Simulation summary

La3Ni4Al2 in C2/m | r2SCAN | absorption of a small sphere in water (400 to 700 nm) 16 μm²/μm³ | absorption of a small sphere in water (700 to 1350 nm) 5.1 μm²/μm³
ScIr6Al5 in Immm | r2SCAN | absorption of a small sphere in water (400 to 700 nm) 13 μm²/μm³ | absorption of a small sphere in water (700 to 1350 nm) 6.2 μm²/μm³
TiFePd2 in P4/mmm | r2SCAN | absorption of a small sphere in water (400 to 700 nm) 10 μm²/μm³ | absorption of a small sphere in water (700 to 1350 nm) 3.2 μm²/μm³
Ti6Co2N in P21/c | r2SCAN | absorption of a small sphere in water (400 to 700 nm) 11 μm²/μm³ | absorption of a small sphere in water (700 to 1350 nm) 4.0 μm²/μm³